formula  space group  case  theory  E_vac − EF [eV]
ZrMoIr2Si2  Pmc21  (010) surface, 7.2 Å film  DFT-LDA  4.14
TaMo3N4  -  thin (10-10)-oriented layer, thickness ~7 Å, As replacing the outermost N atoms  r²SCAN+D3(BJ)+SOC  5.14
CuZnAl4  I422  (100) surface plane, t_film = 6.2 Å  DFT (PBE)  4.32
Ni3In2Bi2  C2/m  (001) surface plane, t_film = 10.2 Å  r2SCAN meta-GGA  4.27
AlCu  P4/mmm  (110) surface plane, t_film = 7.9 Å  DFT-LDA  4.58
SbVTe4  Pmn21  (100) surface plane, t_film = 7.2 Å  DFT (PBE)  4.63
LaCo2GeSi  I4mm  (100) surface plane, t_film = 4.0 Å  DFT (PBE)  3.82
TaNb  Cmme  (010) surface, 9.4 Å film  DFT (PBE)  4.65
ordered W0.5Mo0.5Si  P-3m1  (10-10) surface plane, t_film = 10.7 Å  DFT (PBEsol)  4.65
ordered Ta0.5Nb0.5P  Imm2  (010) surface plane, t_film = 10.0 Å  DFT (PBE)  4.68
RbLi4La  P6/mmm  (11-20) surface, 7.8 Å film  DFT (PBEsol)  2.71
CoNiGeSi  P21  (100) surface, 9.1 Å film  DFT (PBE)  4.53
TiVO4  Cmmm  (100) surface plane, t_film = 12.8 Å  DFT (PBEsol)  5.55
anti-CdI2-type Ag2F  -  (11-20) surface plane, t_film = 7.6 Å  r²SCAN+SOC  4.33
Zr2CN  C2/m  (010) surface plane, t_film = 4.9 Å  DFT (PBE)  3.18
HfSSe  -  neutral Se monovacancy (V_{Se}) in a sheet, periodic cell with 36 atoms  DFT (PBE)  4.80